DFT results

When gaseous Cu(hfac)2(C4H4N2) (C4H4N2 has SMILES c1cncnc1) (from the I41cd crystal, 8 f.u. per primitive cell) is calculated with r²SCAN on an unrelaxed geometry taken from a crystal, the energy of the S = 3/2 state relative to the S = 1/2 state is 248 kJ/mol.